Calculated properties

1. BAl$_{4}$PSb$_{2}$As$_{2}$ (No. 6): LDA (remark: doubtful: it includes the strain energy of another functional's geometry) BAl$_{4}$PSb$_{4}$–BAl$_{4}$PAs$_{4}$ mixing energy (R3m endmembers as reference) 20.87 meV per atom